Simulation summary

Within DFT-PBE, Y2SeTe2 in Amm2 is found to have a theoretical VBM–CBM gap of 0.63 eV. A slab cut parallel to the (110) plane of potassium chloride (around 11 angstroms thick, outermost potassium swapped out for sodium) was studied in PBE0@PBE, where its theoretical VBM–CBM gap equals 5.98 eV. Within DFT (LDA), a (110)-oriented surface of chalcopyrite cadmium germanium arsenide in I4̄2d, tetragonal (6.3-Å-thick slab) is found to have a theoretical VBM–CBM gap of 0.48 eV. As measured, bulk CdGeAs2 (I-42d) has a band gap of 0.53 eV. Bi₂Sb₂SeSTe₄ in Cm, monoclinic was studied in DFT (LDA), where its theoretical VBM–CBM gap equals 0.24 eV. Within DFT-HSE06, Mg₆SiSn₂ in Immm, orthorhombic (remark: doubtful: the step to a band edge, which was taken from another method's bands, may not hold here) is found to have a theoretical VBM–CBM gap of 0.41 eV. Within PBE+D3(BJ), a (010)-oriented surface of alumina in Pnnm, orthorhombic (9.7-Å-thick slab) is found to have a theoretical VBM–CBM gap of 3.24 eV. When bulk Al2O3 (α (corundum), R-3c) is measured, the band gap is 9.0 eV (approximate value). Ge₂CSi₇ in P1, triclinic was studied in GFN1-xTB (tight binding), where its theoretical VBM–CBM gap equals 0.00 eV. A (001)-oriented surface of open-framework silicon (Si24) (H-terminated 6.4 Å slab) was studied in PBE0@PBE, where its theoretical VBM–CBM gap equals 2.02 eV. As measured, bulk Si (open-framework Si24, Cmcm) has a band gap of 1.3 eV (quasidirect). A 2D form of In₂SeS in R3m, rhombohedral (1L) was studied in DFT (LDA), where its theoretical VBM–CBM gap equals 1.62 eV. Ti₄Ni₄SiGe₃ in Pm, monoclinic was studied in DFT-PBE, where its theoretical VBM–CBM gap equals 0.00 eV. Within GW (G₀W₀@PBE), K₂PdH₄ in I4/mmm, tetragonal is found to have a theoretical VBM–CBM gap of 4.60 eV. LaGaTe₃ in P3m1, trigonal was studied in DFT-r2SCAN, where its theoretical VBM–CBM gap equals 0.46 eV.